First-principles data

Compound  Space group  System  Method  Remark  Result
ordered LiTa0.25Nb0.75O3  R3, No. 146  Ta monovacancy (VTa)  HSE06  -  transition level above valence band (0/-5) 2.47 eV; transition level below conduction band (0/-5) 2.65 eV
tetragonal platinum(II) sulfide (001) surface  -  terminated by a half-occupied layer of Pt, with S beneath  r2SCAN  -  outer atoms move out from slab middle (Pt) -1.80 Å
Sc2SiS  Cmcm  -  r2SCAN  -  formation energy -1.50 eV per atom
GdB12 (gadolinium dodecaboride)  Fm-3m, No. 225  (110) surface plane, terminated by a half-occupied layer of GdB2, with 5 B beneath  r2SCAN  -  tensile surface stress averaged over directions 0.5 N/m
Cs2ZrF6 (cesium hexafluorozirconate)  P-3m1, No. 164  F self-interstitial (F_i)  r2SCAN with HSE06 band edges  -  unpaired electrons (charge +1) 0.00; unpaired electrons (charge 0) 1; unpaired electrons (charge -1) 0.00
Ba3BiRuIrO9 (110) surface  Cc, No. 9  terminated by a half-occupied layer of Ba2Bi2, with O, 2 O and 2 O beneath, from the bulk band edges  HSE06  -  ionization potential 3.63 eV
Sr5Ga6O14  P2_1/c, No. 14  Ga-on-Sr antisite (GaSr), Wyckoff position 4e at (0.16, 0.09, 0.47)  DD-RSH-CAM  -  transition level above valence band (+1/0) 4.27 eV; transition level below conduction band (+1/0) 2.36 eV; transition level above valence band (0/-1) 4.64 eV; transition level below conduction band (0/-1) 1.99 eV
Ba2TiS4  P21/m  (10-1) surface, ending in Ba over S, from the bulk band edges  r2SCAN+rVV10  -  ionization potential 4.64 eV
As2S1.125Se1.875  P2_1/c, No. 14  random solid solution  HSE06  -  gaps to the conduction edge at other points (Γ) 2.24 eV; gaps to the conduction edge at other points (near k = (0.23, 0.31, −0.28)) 2.26 eV
CaMg2Bi2  P-3m1, No. 164  Pm replacing Ca (PmCa), under the most favorable growth conditions for the defect  r2SCAN+rVV10 with HSE06 band edges  further charges may be stable  formation energy with Fermi level in mid gap 0.11 eV
YCuTe2  P3m1  Mg on Cu's site, in the growth that favours it most  r2SCAN+rVV10 with HSE06 band edges  -  formation energy with Fermi level at valence band top (charge +1) 0.60 eV; formation energy with Fermi level at valence band top (charge 0) 1.70 eV
WSeS  P-3m1  F on Se's site, in the growth that favours it most  r2SCAN+rVV10 with HSE06 band edges  -  formation energy with Fermi level at valence band top (charge +1) 1.24 eV; formation energy with Fermi level at valence band top (charge 0) 1.78 eV; formation energy with Fermi level at valence band top (charge -1) 3.06 eV